compound	functional	remark	0 K thermochemical threshold energy [eV]
the gas-phase dissociative ionization e⁻ + MoH4 → MoH3⁺ (rearranged) + H + 2 e⁻	ωB97M-V//ωB97X-D3(BJ)	not checked against measurements	9.95
gas-phase dissociative ionization e⁻ + AlCl(NHtBu) → AlCl + NHtBu⁺ (rearranged) + 2 e⁻	r²SCAN-D4//ωB97X-D3(BJ)	not checked against measurements	7.42
gas-phase dissociative ionization e⁻ + Ta(NtBu)F → TaF⁺ + NtBu + 2 e⁻	ωB97M-V//ωB97X-D3(BJ)	not checked against measurements; spin-contaminated	13.49
the gas-phase dissociative electron attachment e⁻ + VO(OiPr) → VO + OiPr⁻	CCSD(T)//ωB97X-D3(BJ)	not checked against measurements; some of this molecule's thresholds have a large triples correction	2.39
the gas-phase dissociative electron attachment e⁻ + ZrCp(NH2) → ZrCp⁻ + NH2	B2GP-PLYP-D3(BJ)//ωB97X-D3(BJ)	not checked against measurements	3.85
dissociative electron attachment to gas-phase AlOCl2 yielding Cl⁻ and AlOCl	B2GP-PLYP-D3(BJ)//ωB97X-D3(BJ)	not checked against measurements	-0.40
reaction SiH(NH2)(g) + e⁻ → SiH⁺(g) + NH2(g) + 2e⁻	PBE0-D3(BJ)//ωB97X-D3(BJ)	not checked against measurements	12.48
gas-phase ion-pair formation e⁻ + Hf(SiMe3)Cl3 → HfCl3⁻ + SiMe3⁺ + e⁻	r²SCAN-D4//ωB97X-D3(BJ)	not checked against measurements	7.72
dissociative electron attachment to gas-phase CrCl2 yielding Cl⁻ and CrCl	r²SCAN-D4//ωB97X-D3(BJ)	not checked against measurements	0.26
gas-phase dissociative ionization e⁻ + SiCl(NMe2)3 → Si(NMe2)3 + Cl⁺ + 2 e⁻	ωB97M-V//ωB97X-D3(BJ)	not checked against measurements	18.20
dissociative electron attachment to gas-phase MoH2Cl yielding MoHCl⁻ + H	r²SCAN-D4//ωB97X-D3(BJ)	not checked against measurements	0.73
the gas-phase dissociative ionization e⁻ + Se(vinyl)Cl → SeCl + C2H3⁺ + 2 e⁻	CCSD(T)//ωB97X-D3(BJ)	not checked against measurements	11.66
process WHCl(g) + e⁻ → WH(g) + Cl⁺(g) + 2e⁻	B2GP-PLYP-D3(BJ)//ωB97X-D3(BJ)	not checked against measurements	17.32
gas-phase dissociative ionization e⁻ + GaHEt2 → GaHEt + C2H5⁺ + 2 e⁻	ωB97M-V//ωB97X-D3(BJ)	not checked against measurements	10.97
gas-phase dissociative ionization e⁻ + HfCl4(SMe2) → HfCl3(SMe2) + Cl⁺ + 2 e⁻	r²SCAN-D4//ωB97X-D3(BJ)	not checked against measurements	18.13
dissociative electron attachment to gas-phase HCOF yielding O⁻ and CHF	CCSD(T)//ωB97X-D3(BJ)	not checked against measurements	6.52
gas-phase ion-pair formation e⁻ + BH(OMe) → B(OMe)⁺ + H⁻ + e⁻	PBE0-D3(BJ)//ωB97X-D3(BJ)	not checked against measurements	10.74
dissociative electron attachment to gas-phase AsH2(SH) yielding H⁻ and AsH(SH)	CCSD(T)//ωB97X-D3(BJ)	not checked against measurements	2.16
gas-phase dissociative electron attachment e⁻ + Mo(NtBu)2Cl2 → Mo(NtBu)2Cl⁻ + Cl	B2GP-PLYP-D3(BJ)//ωB97X-D3(BJ)	not checked against measurements	2.89
dissociative electron attachment to gas-phase RuO2Br2 yielding Br⁻ and RuO2Br	ωB97M-V//ωB97X-D3(BJ)	not checked against measurements	-1.47
gas-phase dissociative electron attachment e⁻ + MoCp2H → MoCp2 + H⁻	ωB97M-V//ωB97X-D3(BJ)	not checked against measurements	1.85
dissociative electron attachment to gas-phase SnH(CF3) forming CF3⁻ and SnH	ωB97M-V//ωB97X-D3(BJ)	not checked against measurements	0.57
reaction RhH(CO)2(g) + e⁻ → Rh(CO)2⁺(g) + H⁻(g) + e⁻	r²SCAN-D4//ωB97X-D3(BJ)	not checked against measurements; a ground state's spin is unsure	10.20
gas-phase dissociative ionization e⁻ + Zr(MeCp)2(OMe) → Zr(MeCp)2⁺ + OCH3 + 2 e⁻	r²SCAN-D4//ωB97X-D3(BJ)	not checked against measurements	9.73